Computed values

formula & space group & method & formation energy [eV atom⁻¹] \\
\hline
trigonal Ba$_3$P$_{14}$ & P-3, no. 147 & r2SCAN+rVV10 & -0.5 \\
tetragonal Tl$_2$LuYTe$_4$ & I-42m, no. 121 & HSEsol & -1.0 \\
tetragonal CsCdTl$_3$ & P4/mmm, no. 123 & DFT (r2SCAN) & -0.1 \\
orthorhombic GdBiThO$_2$ & Cmce, no. 64 & DFT (r2SCAN) & -2.9 \\
rhombohedral TlSmS$_2$ & R-3m, no. 166 & vdW-DF-cx & -1.5 \\
cubic Ba$_2$BiTaO$_6$ & Fm-3m, no. 225 & DFT (r2SCAN) & -2.8 \\
Heusler Ru$_2$TiSn & Fm-3m, no. 225 & DFT (r2SCAN) & -0.6 \\
cubic Ti$_2$Fe$_3$SbTe & Fd-3m, no. 227 & DFT-PBEsol & -0.2 \\
TiH & Ibam & DFT (r2SCAN) & -0.4 \\
rhombohedral LuTaOTe$_2$ & R-3m, no. 166 & r2SCAN+rVV10 & -1.7 \\
hexagonal Zr$_2$AuAl$_3$ & P6$_3$/mmc, no. 194 & DFT (r2SCAN) & -0.7 \\
Rh2IrPtAl4 & P4/mmm & DFT (r2SCAN) & -1.1 \\
trigonal La$_2$SbI$_2$ & P-3m1, no. 164 & r2SCAN+D4 & -1.7 \\
rhombohedral NaSiH$_3$ & R3m, no. 160 & DFT (r2SCAN) & -0.1 \\
rhombohedral Sc$_2$Be$_2$C$_2$S & R-3m, no. 166 & DFT (r2SCAN) & -1.0 \\
BiCuW2O8 & P-1 & hybrid DFT (HSE06) & -1.7 \\